{"compound": "BiSi2NbO8", "space_group": "I-4m2", "system": "ε_[001] = +1.5%, uniaxial", "method": "DFT (PBE)", "conduction-band effective mass [m₀]": 1.44}
{"compound": "RbKH4N2", "space_group": "Pm", "method": "DFT (PBEsol)", "conduction-band effective mass [m₀]": 0.40}